Calculated properties

optB88-vdW on rev-vdW-DF2 geometries predicts that an ordered monolayer of the carboxylic acid C12H24O3 (R-COOH → RCOO* + ½ H2, R = 11-hydroxyundecyl) on clean Ta(110) single-crystal surface (remark: this kind of calculation missed its lab check; at one density or more, a carboxylate has bent over, and binds through its carbon too) has a packing density with the lowest energy per molecule (out of 3.72, 4.35 and 5.21) of 3.72 molecules/nm².

r²SCAN predicts that a free-standing 0.43 nm thick (100) film of W2N (space group I41/amd, tetragonal) (thickness of 2 atomic planes) (remark: not checked against measurements) has an excess energy over the bulk crystal (0 K) of 0.680 eV/atom and an excess energy per nominal surface area (0 K) of 1.94 J/m².

r²SCAN with half a core hole gives an O atom (of a hydroxyl; neighbours Zn at 2.02 Å (which has 4 O), Zn at 2.13 Å (5 O), In at 2.24 Å (6 O); H at 0.982 Å; 0.98 Å from the defect) at interstitial H (charge +1; as a hydroxyl; nearest metals Zn at 2.3 Å, In at 2.6 Å, In at 2.6 Å, Zn at 2.6 Å and In at 2.9 Å) in amorphous In-Zn oxide (In:Zn = 2:1) (remark: such values missed their lab check; a learned potential made the glass) a shift of the onset of the O K-edge absorption (relative to the same atom without the defect) of 2.59 eV and a shift of the centroid of the O K-edge absorption (relative to the same atom without the defect) of 1.48 eV.

HSE gives As_{Si}-Mg_{Si} in 4H-SiC (space group P63mc, hexagonal) (most favourable atomic arrangement for each defect charge) (remark: not checked against measurements) a relaxation volume (charge -1, Fermi level at the valence band top) of 9.5 Å³, a relaxation volume (charge -1, Fermi level at the conduction band bottom) of 9.1 Å³, a slope of the formation energy with tensile biaxial strain in the (001) plane (charge -1, Fermi level at the valence band top) of -230 meV/%, a slope of the formation energy with tensile strain under uniaxial stress along [100] (charge -1, Fermi level at the valence band top, minimum over orientations) of -94 meV/% and a slope of the formation energy with tensile strain under uniaxial stress along [100] (charge -1, Fermi level at the valence band top, maximum over orientations) of -89 meV/%.